fluorite-type MgF2 (Fm-3m) was studied in r2SCAN, where its total energy with respect to the rutile-type structure equals 160.5 meV/atom.